Calculated properties

[PBEsol] orthorhombic SnGeTe2 (Fdd2, no. 43), (1 0 0) facet, 6.5 Å film: surface energy σ = 0.47 J/m²
[r2SCAN] Pd2NiAu (R-3m), (10-10) surface, 4.8 Å film: surface energy σ = 1.58 J/m²
[CHGNet 0.3.0 (machine-learned potential)] V8AlGe2 (C2/m), (001) surface, 5.6 Å film: surface energy σ = 1.99 J/m²
[HSE06] rhombohedral GeSi6C (R3m, no. 160), (11-20) facet, 3.7 Å film (remark: doubtful: it includes the strain energy of another functional's geometry): surface energy σ = 0.96 J/m²
[r2SCAN+D4] monoclinic Cd3HgS3Se (Cm, no. 8), (0 1 0) facet, 8.4 Å film (remark: doubtful: it includes the strain energy of another functional's geometry): surface energy σ = 0.42 J/m²
[rev-vdW-DF2] Ta4GeSi (P4/mcc), (101) surface, 5.9 Å film (remark: doubtful: it includes the strain energy of another functional's geometry): surface energy σ = 2.60 J/m²
[r2SCAN] tetragonal HfTa5Mo4 intermetallic (P4/mmm, no. 123), (1 1 0) facet, 6.8 Å film: surface energy σ = 2.69 J/m²
[MACE-MPA-0 (machine-learned potential)] tetragonal Rb2CoF4 (rubidium cobalt fluoride) (I4/mmm, no. 139), (0 0 1) facet, 6.8 Å film: surface energy σ = 0.05 J/m²
[PBEsol] tetragonal Ti3Nb2Ru5 intermetallic (P4/mmm, no. 123), (1 1 0) facet, 6.5 Å film: surface energy σ = 2.61 J/m²
[r2SCAN] tetragonal ThAu2Si2 (thorium gold silicide) (I4/mmm, no. 139), (1 0 0) facet, 4.3 Å film: surface energy σ = 1.19 J/m²
[r2SCAN] monoclinic Ca3Al2Ge4 (calcium aluminum germanide) (C2/m, no. 12), (1 1 0) facet, 15.4 Å film: surface energy σ = 0.86 J/m²
[HSE06] tetragonal MoGeSi (P4/nmm, no. 129), (1 0 0) facet, 6.8 Å film (remark: doubtful: it includes the strain energy of another functional's geometry): surface energy σ = 2.24 J/m²
[PBEsol] monoclinic Ca2Pd2Bi intermetallic (C2/c, no. 15), (0 1 0) facet, 11.3 Å film: surface energy σ = 0.82 J/m²
[r2SCAN] tetragonal Pt3Ni5 intermetallic (P4/mmm, no. 123), (1 1 0) facet, 5.6 Å film: surface energy σ = 2.31 J/m²
[HSE12+SOC] YAl (Cmcm), (001) surface, 11.0 Å film (remark: doubtful: it includes the strain energy of another functional's geometry): surface energy σ = 1.18 J/m²
[vdW-DF3-opt1] cubic MgScRhPd intermetallic (F-43m, no. 216), (1 1 0) facet, 6.7 Å film (remark: doubtful: it includes the strain energy of another functional's geometry): surface energy σ = 1.59 J/m²